Calculated properties

HSE06 gives the complex formed by Mn substituting for Ga and S substituting for N in wurtzite GaN (charge 0, spin 5/2, about Cs symmetry, nucleus: N with 3 Ga at 1.91 Å and 1 Mn at 2.03 Å, 2.03 Å from the atom with the most spin) an a_iso(¹⁴N) of 0.49 MHz, a ¹⁴N dipolar HFCC A_dip (A∥ = A_iso + 2A_dip) of 0.23 MHz, a ¹⁴N quadrupole coupling constant e²qQ/h of -1.69 MHz, a quadrupolar asymmetry parameter η_Q of 0.07, a Voronoi spin population of the atom of 0.069 electrons and a site-projected net spin of s character (PAW sphere) of 0.001 electrons.
HSE06 gives the complex formed by Ca substituting for Al and a N-site vacancy in wurtzite AlN (charge +1, spin 1/2, about Cs symmetry, nucleus: N with 4 Al at 1.85 to 1.93 Å, 1.85 Å from the atom with the most spin, mean of 2 alike) an a_iso(¹⁴N) of 4.94 MHz, a ¹⁴N dipolar HFCC A_dip (A∥ = A_iso + 2A_dip) of 1.05 MHz, a ¹⁴N quadrupole coupling constant e²qQ/h of 0.57 MHz, a quadrupolar asymmetry parameter η_Q of 0.57, a Voronoi spin population of the atom of 0.020 electrons and a site-projected net spin of s character (PAW sphere) of 0.002 electrons.
HSE06 predicts that N on O's site next to a vacancy of Y in cubic Y2O3 (Ia-3) (charge 0, spin 1, on the Y site with 6 O at a mean 2.28 Å, about C1 symmetry, nucleus: N with 1 O at 1.26 Å and 2 Y at 2.70 to 2.75 Å, part of the defect and with the most spin) has an a_iso(¹⁴N) of 22.1 MHz, a ¹⁴N dipolar HFCC A_dip (A∥ = A_iso + 2A_dip) of -18.4 MHz, a ¹⁴N quadrupole coupling constant e²qQ/h of 2.03 MHz, a quadrupolar asymmetry parameter η_Q of 0.42, a Voronoi spin population of the atom of 1.342 electrons and a site-projected net spin of s character (PAW sphere) of 0.032 electrons.
r²SCAN on HSE06 geometries gives C on N's site next to Mg on B's site in h-BN (P63/mmc) (at the measured lattice, charge +1, spin 1/2, about Cs symmetry, nucleus: N with 3 B at 1.44 to 1.45 Å, 2.45 Å from the atom with the most spin, mean of 2 alike, the higher in isotropic coupling's size of 2 such) (remark: in a test radical the isotropic part was over 25% off the all-electron value) an a_iso(¹⁴N) of 6.96 MHz and a ¹⁴N dipolar HFCC A_dip (A∥ = A_iso + 2A_dip) of 2.17 MHz.
PBEsol on HSE06 geometries gives the complex formed by N substituting for O and N substituting for O in rutile GeO₂ (P4₂/mnm) (charge +1, spin 1/2, about C1 symmetry, nucleus: N with 1 N at 1.44 Å and 2 Ge at 1.92 to 1.93 Å, part of the defect and with the most spin) (remark: this charge is never the stable one) an a_iso(¹⁴N) of 24.0 MHz, a ¹⁴N dipolar HFCC A_dip (A∥ = A_iso + 2A_dip) of 31.2 MHz, a ¹⁴N quadrupole coupling constant e²qQ/h of -3.94 MHz and a Voronoi spin population of the atom of 0.597 electrons.
HSE06 gives the complex formed by N substituting for P and a P-site vacancy in zinc-blende InP (F-43m) (charge 0, spin 1/2, about C1 symmetry, nucleus: N with 4 In at 2.22 to 2.25 Å, part of the defect, 2.25 Å from the atom with the most spin) (remark: this charge is never the stable one) an a_iso(¹⁴N) of 47.8 MHz, a ¹⁴N dipolar HFCC A_dip (A∥ = A_iso + 2A_dip) of 3.49 MHz, a ¹⁴N quadrupole coupling constant e²qQ/h of -0.45 MHz, a quadrupolar asymmetry parameter η_Q of 0.35, a Voronoi spin population of the atom of 0.094 electrons and a site-projected net spin of s character (PAW sphere) of 0.016 electrons.
r²SCAN on HSE06 geometries predicts that Pd substituting for Si in beta-N₄Si₃ (charge +1, spin 1/2, about Cs symmetry, nucleus: N with 2 Si at 1.72 to 1.74 Å and 1 Pd at 1.96 Å, 1.96 Å from the atom with the most spin, mean of 2 alike) (remark: in a test radical the isotropic part was over 25% off the all-electron value) has an a_iso(¹⁴N) of 10.2 MHz and a ¹⁴N dipolar HFCC A_dip (A∥ = A_iso + 2A_dip) of 9.72 MHz.
PBEsol on HSE06 geometries gives the complex formed by N substituting for O and N substituting for O in anatase (O₂Ti) (charge -1, spin 1/2, about C1 symmetry, nucleus: N with 3 Ti at 1.96 to 2.05 Å, part of the defect and with the most spin) (remark: this charge is never the stable one) an a_iso(¹⁴N) of 12.4 MHz, a ¹⁴N dipolar HFCC A_dip (A∥ = A_iso + 2A_dip) of 26.7 MHz, a ¹⁴N quadrupole coupling constant e²qQ/h of 4.98 MHz and a Voronoi spin population of the atom of 0.618 electrons.
r²SCAN on HSE06 geometries predicts that Cl on O's site next to N on O's site in alpha-Al2O3 (R-3c) (charge +1, spin 1/2, about C1 symmetry, nucleus: N with 4 Al at 1.91 to 2.02 Å, part of the defect and with the most spin) (remark: in a test radical the isotropic part was over 25% off the all-electron value) has an a_iso(¹⁴N) of 46.5 MHz and a ¹⁴N dipolar HFCC A_dip (A∥ = A_iso + 2A_dip) of 38.7 MHz.
HSE06 gives the complex formed by Al substituting for Si and Al substituting for Si in N₂OSi₂ (Cmc2₁) (charge -1, spin 1/2, about C1 symmetry, nucleus: N with 2 Si at 1.68 to 1.70 Å and 1 Al at 1.82 Å, 2.85 Å from the atom with the most spin) an a_iso(¹⁴N) of 6.03 MHz, a ¹⁴N dipolar HFCC A_dip (A∥ = A_iso + 2A_dip) of 1.99 MHz, a ¹⁴N quadrupole coupling constant e²qQ/h of -1.49 MHz, a quadrupolar asymmetry parameter η_Q of 0.80, a Voronoi spin population of the atom of 0.036 electrons and a site-projected net spin of s character (PAW sphere) of 0.003 electrons.
HSE06 gives the complex formed by N substituting for As and interstitial H in ZB AsGa (charge 0, spin 1/2, about C3v symmetry, nucleus: N with 1 H at 1.04 Å and 3 Ga at 2.05 Å, part of the defect, 3.23 Å from the atom with the most spin) an a_iso(¹⁴N) of 48.8 MHz, a ¹⁴N dipolar HFCC A_dip (A∥ = A_iso + 2A_dip) of 3.66 MHz, a ¹⁴N quadrupole coupling constant e²qQ/h of -0.13 MHz, a quadrupolar asymmetry parameter η_Q of 0.00, a Voronoi spin population of the atom of 0.069 electrons and a site-projected net spin of s character (PAW sphere) of 0.016 electrons.